Task: estimate the rev-vdW-DF2 result for CaHf2O2N2 (R-3m).
Answer: ρ 8.70 g/cm^3 and formation energy with respect to competing phases 131 meV per atom